DFT results

| crystal | system | functional | remark | core-level O 1s binding-energy shift (relative to O bonded to H and C in gaseous EtOH) [eV] |
|---|---|---|---|---|
| amorphous InGaZnO4 bearing 6.9 OH groups per square nanometer | O atom (bonded to H and C, and to Ga of the surface; donating an H bond to O) of intact adsorbed EtOH, surface coverage 0.86 nm⁻² | PBEsol ΔSCF on r2SCAN+rVV10 geometries | not checked against measurements; one small patch, and a learned potential made the glass; the surface is metastable, as it has a lower form | -1.37 |